Simulation summary

Rb2Ti4O9 in C2/m; r2SCAN; elastic stiffness C11 70.6 GPa; elastic stiffness C12 46.5 GPa; elastic stiffness C13 54.5 GPa; elastic stiffness C22 212 GPa; elastic stiffness C23 63.8 GPa; elastic stiffness C33 153 GPa
monoclinic Pt₂Ge₅ in #15; r2SCAN; elastic stiffness C44 63.2 GPa; elastic stiffness C55 50.8 GPa; elastic stiffness C66 35.8 GPa; elastic stiffness C15 20.6 GPa; elastic stiffness C25 0.0 GPa; elastic stiffness C35 -16.3 GPa
monoclinic Co₅Pd in #12; r2SCAN; elastic stiffness C11 316 GPa; elastic stiffness C12 177 GPa; elastic stiffness C13 110 GPa; elastic stiffness C22 260 GPa; elastic stiffness C23 170 GPa; elastic stiffness C33 292 GPa
triclinic C₄H₁₀Cl₃N₂O₂U in #2; r2SCAN+rVV10; elastic stiffness C45 1.3 GPa; elastic stiffness C46 1.7 GPa; elastic stiffness C56 0.5 GPa
Pb5S2I6 in C2/m; r2SCAN+rVV10; elastic stiffness C11 29.1 GPa; elastic stiffness C12 16.2 GPa; elastic stiffness C13 14.6 GPa; elastic stiffness C22 40.4 GPa; elastic stiffness C23 17.4 GPa; elastic stiffness C33 34.7 GPa
monoclinic MgNi₃(P₂O₇)₂ in #14; r2SCAN+U; elastic stiffness C11 154 GPa; elastic stiffness C12 71.5 GPa; elastic stiffness C13 87.9 GPa; elastic stiffness C22 196 GPa; elastic stiffness C23 96.3 GPa; elastic stiffness C33 232 GPa
tetragonal Ca₄La₂Sb₃O₂ in #139; r2SCAN+rVV10; elastic stiffness C11 101 GPa; elastic stiffness C12 50.0 GPa; elastic stiffness C13 26.9 GPa; elastic stiffness C33 128 GPa; elastic stiffness C44 30.1 GPa; elastic stiffness C66 62.0 GPa
tetragonal MnNi₂Pd in #123; r2SCAN; elastic stiffness C11 252 GPa; elastic stiffness C12 142 GPa; elastic stiffness C13 143 GPa; elastic stiffness C33 234 GPa; elastic stiffness C44 127 GPa; elastic stiffness C66 118 GPa
monoclinic MnTa₂Te₄ in #12; r2SCAN; elastic stiffness C46 -2.7 GPa
cubic K₂PbNi(NO₂)₆ in #202; r2SCAN+U; elastic stiffness C11 83.7 GPa; elastic stiffness C12 14.8 GPa; elastic stiffness C44 9.7 GPa
monoclinic Y₄Co₂InGe₄ in #12; r2SCAN; elastic stiffness C46 5.7 GPa
Ca2ScCrO6 in P21/c; r2SCAN+U; elastic stiffness C46 6.1 GPa